DFT results

an O vacancy near the interface of monoclinic HfO2(001) on amorphous SiO2, 6.0 Å into the amorphous SiO2 from interface 1, total charge 0, reaction: Si-Si + HF → Si-F + H-Si; DFT (r2SCAN) (remark: one path at one site in one model; not checked against measurements); energy change from the isolated neutral site and gaseous HF to the initial state -0.29 eV; apparent activation energy relative to the separated neutral site and gas-phase HF 1.44 eV; formation energy of the final state from the neutral site and gas-phase HF -1.41 eV
regular Si–O bond in the interfacial region of SiO2 on Si(001), 0.7 Å into the amorphous SiO2 from interface 1, total charge 0, reaction: among the atoms of Si-O + HF, a step that breaks F-H and forms Si-F and O-H; RPBE (remark: one path at one site in one model; the reactants have a lower arrangement; not checked against measurements); energy change from the isolated neutral site and gaseous HF to the initial state 0.59 eV